Computed values

According to PBE+SOC, HfTaSi4 (F222, No. 22) has a DOS near EF (about ±0.2 eV) of 0.218 states/eV per atom.
At the PBE level, SrPtZn (Ima2, No. 46) shows a DOS near EF (about ±0.2 eV) of 0.430 states/eV per atom.